First-principles data

r2SCAN+D4 gives In2Al3N5 (R3m) a total (electronic + ionic) dielectric constant of 9.7. PBEsol predicts that HfGeO4 (I41/a) has a total (electronic + ionic) dielectric constant of 17.8. r2SCAN predicts that tetragonal Li<sub>2</sub>BaTiO<sub>4</sub> (#121) (uniaxial [001] strain of +1.5%, laterally clamped) has a total (electronic + ionic) dielectric constant of 11.5. r2SCAN gives monoclinic Sb<sub>2</sub>SO<sub>6</sub> (#15) (under biaxial strain of -1.5% in the (010) plane) a total (electronic + ionic) dielectric constant of 12.1. r2SCAN predicts that monoclinic Mg<sub>2</sub>Zn<sub>2</sub>CdO<sub>5</sub> (#8) has a total (electronic + ionic) dielectric constant of 7.9. PBEsol predicts that chalcopyrite AgAlSe2 (I-42d) (remark: doubtful) has a total (electronic + ionic) dielectric constant of 9.5. r2SCAN gives monoclinic Li<sub>3</sub>Tl<sub>2</sub>Br<sub>5</sub> (#12) (under biaxial strain of +1% in the (001) plane) a total (electronic + ionic) dielectric constant of 17.0. r2SCAN gives Ag6P2O6SeS (R3) a total (electronic + ionic) dielectric constant of 10.0. PBEsol+D3(BJ)-ATM gives Ba2SrCaTe4 (Cmmm) a total (electronic + ionic) dielectric constant of 13.7. r2SCAN gives tetragonal Ba<sub>3</sub>Hf<sub>2</sub>O<sub>7</sub> (#139) (under biaxial strain of -1.5% in the (100) plane) a total (electronic + ionic) dielectric constant of 29.5. PBEsol gives rhombohedral Li<sub>5</sub>HF<sub>4</sub> (#166) (under biaxial strain of +1% in the (0001) plane) a total (electronic + ionic) dielectric constant of 10.4. r2SCAN gives triclinic AlPOSe<sub>3</sub> (#1) a total (electronic + ionic) dielectric constant of 7.0.